Computed values

## Si4O5N2 in the amorphous state, reaction Si-O + HCl → Si-Cl + H-O of one molecule with one Si-O bond, at one 1.64 Å bond picked as typical, with the attacked Si bonded to 3 O and 1 N, and the leaving O to 2 Si at an angle of 117° to the bond
r2SCAN+rVV10 results
remark: not checked against measurements; a learned potential made the glass
energy of the molecule beside the bond before it reacts (relative to the free gas and the empty glass): 0.86 eV

## β-Si3N4(0001) with 6.0 NH2 and 6.0 NH per nm², band of the antisymmetric N-H stretch of NH2 bonded to Hf (one mode per cell) at the reacting site before the step N-Hf(NH2)(NMe2)2* + NH3 → N-Hf(NH2)2(NMe2)* + HNMe2 (earlier: Hf(NMe2)4 binds at N-H and loses NMe2 as HNMe2, then NH3 replaces the grafted group's NMe2 with NH2, releasing HNMe2), 1.5 nm² cell
PBEsol results
remark: not checked against measurements
infrared intensity (per cell, field normal to the surface): 0.0 km/mol